With r²SCAN+rVV10, we obtain for MoCl5 adsorbed on a full inhibitor layer of pivalic acid (bound by tBuCOOH + OH* → C5H9O2* + H2O; 2.8 per nm²), less one molecule per cell, on OH-terminated amorphous SiO2 (4.1 OH nm⁻²) (supercell area of 1.45 nm²) (remark: not checked against measurements; one patch of a glass that a learned potential made; the slab has a lower form) an energy of molecular adsorption, with negative values meaning bound of -1.04 eV.
With scalar-relativistic MP2, we obtain for a free pair of neutral neon and osmium atoms (lowest-lying state found, central collision (b = 0), energy in the centre-of-mass frame) (remark: not checked against measurements) a r_min at 300 eV of 0.725 angstrom.
Calculations on a C atom (bonded to H and 2 C; one of 2 alike) of intact adsorbed Mo(C6H6)2 on adsorbate-free Ru (0001) facet (coverage 0.99 × 10¹⁴ cm⁻²) with r²SCAN on r²SCAN+rVV10 geometries (remark: partly dissociated, with a bond stretched by over 18%; at best metastable, as a reacted form is lower) yield a Q_Bader of C (ground state) of -0.17 e, an atoms-in-molecules (AIM) charge on C with the core vacancy present and its charge counted of -1.26 e, a ΔN_Bader of the adsorbate (core-hole state minus ground state, overestimates charge transfer) of 0.91 and a spread of initial-state C 1s binding-energy shifts over like sites (maximum minus minimum) of 0.09 eV.
Calculations on the reaction MoOCl* → MoCl* + O* on Mo(111) with RPBE//rev-vdW-DF2 yield a forward activation barrier from the adsorbed reactant of 0.73 eV.
With DFT (PBEsol), we obtain for the band of the bend of OH bonded to Hf (one mode per cell) at the reacting site before the step O-H* + HfBr4 → O-HfBr3* + HBr on HfO2(-111) (monoclinic, hydroxylated, terminal OH 2.3/nm², bridging OH 2.3/nm²) (simulation cell of 1.3 nm²) (remark: not checked against measurements) an infrared intensity per cell for polarization perpendicular to the surface of 19 km/mol.
With transition-state theory on rev-vdW-DF2//r²SCAN+rVV10, we obtain for the etch step *TiBr + *Br → TiBr2(g) (the Ti is an adatom, and takes Br from the terrace) on Ti(0001) bearing 3.4 terrace Br per nm² (cell area 1.19 nm²) (remark: not checked against measurements; a higher saddle may lie on the way; its electronic state is in doubt; r2SCAN+rVV10's magnetism here may be an artefact; the products lie above the transition state) a log10 of the first-order rate constant k (s⁻¹) for crossing the barrier at 25 °C of 11.4, a log10 of the first-order rate constant k (s⁻¹) for crossing the barrier at 250 °C of 11.9 and a log10 of the first-order rate constant k (s⁻¹) for crossing the barrier at 600 °C of 12.2.
Calculations on the reaction Ir(Cp)* + H* → Ir* + CpH* on Ir(211) with rev-vdW-DF2 (remark: this method missed its lab check; the saddle is mainly another motion than the bond's breaking) yield a barrier height from the separately adsorbed reactants of 1.52 eV.
With ωB97M-V//r²SCAN+rVV10, we obtain for the reaction N-H* + Hf(OtBu)4 → N-Hf(OtBu)3* + tBuOH (Hf(OtBu)4 = tetrakis(tert-butoxo)hafnium) at a full inhibitor layer of acetic acid (bound by AcOH + NH2* → C2H3O2* + NH3; 4.3 per nm²) on amorphous Si3N4 with 4.3×10¹⁴ cm⁻² NH2 and 4.3×10¹⁴ cm⁻² NH (supercell area of 1.16 nm²) (remark: not checked against measurements; crowded by its periodic images; from a constrained structure, not a true saddle; its edge-sharing tetrahedra may be unusually reactive; one patch of a glass that a learned potential made; the slab has a lower form) a transition-state energy relative to the adsorbed state of 2.35 eV.